Simulation summary

When WTiSiGe3 (space group Amm2, orthorhombic) is calculated with DFT-PBEsol, the longitudinal sound velocity vl (polycrystalline) is 6.154 km s⁻¹, the speed of sound (shear waves, polycrystal) is 3.819 km s⁻¹ and the θD^el is 510.9 K. When Co3Ni5 (space group P2/m, monoclinic) is calculated with DFT-PBEsol, the longitudinal sound velocity vl (polycrystalline) is 6.500 km s⁻¹, the speed of sound (shear waves, polycrystal) is 3.587 km s⁻¹ and the θD^el is 545.3 K.